Calculated properties

* TiHfWC3 [Imm2, no. 44]: mBEEF mean atomic volume 10.7 Å3/atom